Ba2ThGeO6 in Fm-3m; DFT-r2SCAN; formation energy -3.0 eV per atom
Cu2MgNi2O5 in C2/m; DFT-r2SCAN; formation energy -1.3 eV per atom
Cs2Tl2Bi in I4/m; DFT-PBE; formation energy -0.3 eV per atom
CsCoFeO4 in P31c; r2SCAN+U; formation energy -1.4 eV per atom
Y2Sc5Cl10 in C2/m; DFT-r2SCAN; formation energy -2.0 eV per atom
Cu3CoO6 in R3; r2SCAN+U; formation energy -0.8 eV per atom
MnCoBe2 in Fm-3m; DFT-r2SCAN; formation energy -0.2 eV per atom
LiFeSi2O6 in P21; r2SCAN+U; formation energy -2.6 eV per atom